Simulation summary

compound; symmetry; case; functional; remark; formation energy [eV/atom]; observed
TaV2WTe8; Imm2; -; r2SCAN+rVV10; -; -0.32; -
MoWVReS8; Cm; -; LDA; doubtful: it includes the strain energy of another functional's geometry; -1.03; -
Rb4Al2InGa3; Cm; -; PBEsol; -; -0.08; -
Ba2Sr2Ga12Al3In; I4mm; -; PET-OMat-S (machine-learned potential); -; -0.39; -
YScNb2O8; I-4; -; r2SCAN; -; -3.44; -
KYTe4; P4/nbm; -; r2SCAN; -; -1.11; -
RbKLiAs; P2_1/m; -; vdW-DF; doubtful: it includes the strain energy of another functional's geometry; -0.60; -
TiTcCoSn; F-43m; -; HSE06; doubtful: it includes the strain energy of another functional's geometry; -0.37; -
NbSn3S8; C2/m; -; r2SCAN; doubtful: it includes the strain energy of another functional's geometry; -0.64; -
KNa2H3Cl6; C2/m; -; rSCAN; doubtful: it includes the strain energy of another functional's geometry; -1.33; -
LaRhSiN; P4/nmm; -; SevenNet-l3i5 (machine-learned potential); -; -1.22; -
BaInTeO6; P312; -; MS0; doubtful: it includes the strain energy of another functional's geometry; -1.71; -
Sr2CN2F2; P-3m1; -; r2SCAN+D4; -; -2.42; -
BaCa6; R-3; -; MACE-MPA-0 (machine-learned potential); -; 0.02; -
SnSbTe3; P2_1/m; -; optPBE-vdW; doubtful: it includes the strain energy of another functional's geometry; -0.15; -
ordered Cs0.5Rb0.5NaZnS2; C2; -; HSE06; -; -1.12; -
Ga4TeSeS2; Cm; -; rev-vdW-DF2; -; -0.55; -
Ta3SiGe4; P-43m; -; SCAN; doubtful: it includes the strain energy of another functional's geometry; 0.92; -
ordered MgTe0.75S0.25; Amm2; -; r2SCAN; -; -1.14; -
BaCaIrGa; R3m; -; r2SCAN; -; -0.49; -
Sr2NiH5; I4mm; -; LDA; doubtful: it includes the strain energy of another functional's geometry; -0.61; -
Sr4CaCdAl14; I-42m; -; r2SCAN; -; -0.22; -
Rb3K3Cd6AsP5; P31m; -; r2SCAN; -; -0.47; -
Zr3VTe8; R-3m; nanosheet, 1-layer; r2SCAN+D3(BJ); -; -0.77; -
Y4SiSe3; I4/mmm; -; PBEsol; -; -1.68; -
hexagonal digallium trisulfide; P6_1; -; PBEsol+D3; doubtful: it includes the strain energy of another functional's geometry; -0.75; Ga2S3 (Cc): formation enthalpy = -516.3 kJ/mol (298 K)
TaNb3Cr3; P6mm; -; PET-OMat-S (machine-learned potential); -; 0.02; -
Sr3LaMgIn3; R3m; -; r2SCAN+SOC; doubtful: it includes the strain energy of another functional's geometry; -0.45; -
MnPdCo3Ni3; Pm; -; PBEsol; -; 0.06; -
Ta3Si5Ge; C2; -; PET-OMat-S (machine-learned potential); -; -0.42; -
Cd2Zn4SSe5; Cm; -; r2SCAN; -; -0.81; -
PbSnSSe; R-3m; -; WC; doubtful: it includes the strain energy of another functional's geometry; -0.56; -